Simulation summary

r²SCAN predicts that RbPdCd3 (Imma) has a formation energy of -0.20 eV/atom.